Simulation summary

Calculations on C4H20Cl6Ir2O6 (P-1, No. 2) ((001)-plane biaxial strain: +1.6%) with r2SCAN+D3(BJ) (remark: doubtful) yield an electron band mass of 4.05 mₑ. With PBEsol+D3(BJ), we obtain for C12H8AgN5O3 (C2) (at 4 GPa) an electron band mass of 1.80 mₑ. With rVV10, we obtain for C6H10S2 (P2_1/c, No. 14) ((001)-plane biaxial strain: -1.5%) (remark: doubtful) an electron band mass of 0.75 mₑ. With r2SCAN, we obtain for Na2CuBi3ZrS8 (C2/m, No. 12) an electron band mass of 0.28 mₑ.